First-principles data

RhTe (10-10) [P6<sub>3</sub>/mmc] on top of Pb<sub>3</sub>O<sub>4</sub> (100) [Pbam] was studied in r2SCAN+rVV10 with HSE06 band edges (remark: this method failed a lab check: a barrier's change between two metals on one substrate), where its electron barrier equals 0.16 eV and its hole barrier equals 1.58 eV.

Within r2SCAN+rVV10 with HSE06 band edges, Nb<sub>2</sub>Se (100) [C2/m] on top of CuI (110) [F-43m] (remark: this method failed a lab check: a barrier's change between two metals on one substrate) is found to have an electron barrier of 1.78 eV and a hole barrier of 0.78 eV.

Within r2SCAN+rVV10 with HSE06 band edges, the Ir (111)–Al<sub>2</sub>SiO<sub>5</sub> (001) interface is found to have an electron barrier of 4.35 eV.

Within r2SCAN+rVV10 with HSE06 band edges, the Os (0001)–polar orthorhombic hafnia-structured ZrO<sub>2</sub> (100) interface is found to have an electron barrier of 1.98 eV.

Pt<sub>2</sub>Si/Si (110), with Mg segregation was studied in r2SCAN with HSE06 band edges (remark: this method failed its lab check), where its electron barrier equals 0.76 eV and its hole barrier equals 0.36 eV.

TiCu/O-terminated diamond (111) was studied in r2SCAN with HSE06 band edges (remark: this method failed its lab check), where its electron barrier equals 3.22 eV and its hole barrier equals 2.07 eV.

Within r2SCAN+rVV10 with HSE06 band edges, the Os (0001)/1L-WSi<sub>2</sub>N<sub>4</sub> contact (remark: this method failed a lab check: a barrier's change between two contacts, against spectra) is found to have an electron barrier of 1.616 eV and a hole barrier of 1.078 eV.

TmTl (111) [Pm-3m] on top of Ag<sub>2</sub>SiS<sub>3</sub> (10-1) [P2<sub>1</sub>/c] was studied in r2SCAN+rVV10 with HSE06 band edges (remark: this method failed a lab check: a barrier's change between two metals on one substrate; 4f levels left out), where its electron barrier equals 1.04 eV and its hole barrier equals 1.47 eV.

Within r2SCAN+rVV10 with HSE06 band edges, Pd<sub>2</sub>B (010) [Pnnm] on top of BaSrTi<sub>2</sub>O<sub>6</sub> (100) [I4mm] [perovskite (110)] (remark: this method failed a lab check: a barrier's change between two metals on one substrate) is found to have an electron barrier of 0.24 eV and a hole barrier of 3.06 eV.

Pt/H-terminated diamond (111) was studied in r2SCAN with HSE06 band edges (remark: this method failed its lab check), where its electron barrier equals 4.74 eV and its hole barrier equals 0.56 eV.

HfC on AlSb(001) was studied in r2SCAN with HSE06 band edges (remark: this method failed a lab check: a barrier's change between two contacts on one III–V crystal; this method failed a lab check: a barrier's change between two nitrides or other such compounds on Si or Ge), where its electron barrier equals 0.87 eV and its hole barrier equals 0.70 eV.

VIr<sub>3</sub> (110) [Pm-3m] on top of AlP (110) [F-43m] was studied in r2SCAN+rVV10 with HSE06 band edges (remark: this method failed a lab check: a barrier's change between two metals on one substrate), where its electron barrier equals 0.82 eV and its hole barrier equals 1.45 eV.

Within r2SCAN+rVV10 with HSE06 band edges, Tm (0001) [P6<sub>3</sub>/mmc] on top of RbHoO<sub>2</sub> (0001) [R-3m] (remark: this method failed a lab check: a barrier's change between two metals on one substrate; 4f levels left out) is found to have an electron barrier of 4.38 eV and a hole barrier of 0.69 eV.

LaGe/Si (001) was studied in r2SCAN with HSE06 band edges, where its electron barrier equals 0.25 eV and its hole barrier equals 0.87 eV.

Lu3Si5 on Si(001), with segregated Ag was studied in r2SCAN with HSE06 band edges (remark: this method failed its lab check), where its electron barrier equals 0.03 eV and its hole barrier equals 1.09 eV.

Sc<sub>5</sub>Si<sub>3</sub>/Si (110), with Cl segregation was studied in r2SCAN with HSE06 band edges (remark: this method failed its lab check), where its electron barrier equals 0.31 eV and its hole barrier equals 0.81 eV.

Within r2SCAN with hybrid band edges, the interface between amorphous Y<sub>0.7</sub>Sm<sub>0.3</sub>O<sub>1.5</sub> and GaAs (remark: a learned potential made the glass; this method failed its lab check; 4f levels left out) is found to have an electron barrier of 1.853 eV and a hole barrier of 2.492 eV.

Au3In on InGaAs2(001) was studied in r2SCAN with HSE06 band edges (remark: this method failed its lab check), where its electron barrier equals 0.00 eV and its hole barrier equals 0.52 eV.

Within r2SCAN+rVV10 with HSE06 band edges, ScB<sub>2</sub> (0001) [P6/mmm] on top of InSe (0001) [R3m] (remark: this method failed a lab check: a barrier's change between two metals on one substrate) is found to have an electron barrier of 0.75 eV and a hole barrier of 0.38 eV.

Within r2SCAN with HSE06 band edges, ZrIr<sub>3</sub>/GaAs (110) (remark: this method failed its lab check) is found to have an electron barrier of 0.83 eV and a hole barrier of 0.40 eV.

H interstitial at the Pt(311)/GaN(10-10) interface (2.02×10¹⁴ per cm²) was studied in r²SCAN (remark: a lone dopant may differ; an idealized interface; this method failed its lab check on Si and Ge), where its electron barrier equals 1.32 eV and its hole barrier equals 1.04 eV.

Within r2SCAN with HSE06 band edges, VAu2 on AlGaN2(0001) (remark: this method failed its lab check) is found to have an electron barrier of 1.72 eV and a hole barrier of 2.46 eV.

Within r2SCAN with hybrid band edges, the interface between amorphous Hf<sub>0.9</sub>Nd<sub>0.1</sub>O<sub>1.95</sub> and GaN (remark: a learned potential made the glass; this method failed a lab check: barrier for electrons; 4f levels left out) is found to have an electron barrier of 1.837 eV.

Within r2SCAN with hybrid band edges, the interface between amorphous P<sub>0.6</sub>Ti<sub>0.4</sub>O<sub>2.3</sub> and GaN (remark: a learned potential made the glass; this method failed a lab check: barrier for electrons) is found to have an electron barrier of 1.825 eV.

R-3m PtCoO2(0001) on Fd-3m CoAl2O4(111) was studied in r2SCAN+rVV10 with HSE06 band edges (remark: this method failed a lab check: a barrier's change between two metals on one substrate), where its electron barrier equals 3.54 eV and its hole barrier equals 1.55 eV.

Pm-3m RuAl(110) on I4/mmm Sr3Ti2O7(001) was studied in r2SCAN+rVV10 with HSE06 band edges (remark: this method failed a lab check: a barrier's change between two metals on one substrate), where its electron barrier equals 0.63 eV and its hole barrier equals 2.82 eV.

Within r2SCAN+rVV10 with HSE06 band edges, Nb (110) [Im-3m] on top of ZnSnO<sub>3</sub> (11-20) [R3c] (remark: this method failed a lab check: a barrier's change between two metals on one substrate) is found to have an electron barrier of -0.32 eV and a hole barrier of 3.46 eV.

LaSb (100) [Fm-3m] on top of PdS (001) [P4<sub>2</sub>/m] was studied in r2SCAN+rVV10 with HSE06 band edges (remark: this method failed a lab check: a barrier's change between two metals on one substrate), where its electron barrier equals -0.24 eV and its hole barrier equals 1.12 eV.

Within r2SCAN+rVV10 with HSE06 band edges, Fd-3m ScNi2(111) on P63/mmc BN(0001) (remark: this method failed a lab check: a barrier's change between two metals on one substrate) is found to have an electron barrier of 2.40 eV and a hole barrier of 3.11 eV.

Within r2SCAN with HSE06 band edges, La5Si3 on Si(001), with segregated P (remark: this method failed its lab check) is found to have an electron barrier of 0.22 eV and a hole barrier of 0.90 eV.

Ni<sub>3</sub>Se<sub>2</sub> (01-12) [R32] on top of AgInSe<sub>2</sub> (110) [I-42d] was studied in r2SCAN+rVV10 with HSE06 band edges (remark: this method failed a lab check: a barrier's change between two metals on one substrate), where its electron barrier equals -0.16 eV and its hole barrier equals 1.05 eV.

the NiAl (110)–CaF<sub>2</sub> (111) interface was studied in r2SCAN+rVV10 with HSE06 band edges, where its electron barrier equals 3.26 eV.